Computed values

Task: estimate the r2SCAN molecular dynamics result for the recoil ejection of CuCl from the surface of initially bare Cu(111), then modified (added Cl: 4.6 per nm²) (kick along the outward normal to the group CuCl as a whole with ligands that it shared with its neighbours, which has 9 Cu-Cu and 2 Cl-Cu bonds to the surface and whose Cu lies 1.82 Å below the highest atom, 0.66 nm² cell at 0 K, one trajectory after a recoil of 5.135 eV).
Answer: normal kinetic energy of CuCl at 16.71 fs 4.54 eV, normal kinetic energy of CuCl at 34.4 fs 3.73 eV, normal kinetic energy of CuCl at 56.17 fs 2.80 eV, normal kinetic energy of CuCl at 79.01 fs 2.01 eV, normal kinetic energy of CuCl at 106.93 fs 1.30 eV and normal kinetic energy of CuCl at 142.66 fs 0.79 eV